Calculated properties

1. CoPd2NiSi4 in Pm: optB88-vdW calculated band gap 0.00 eV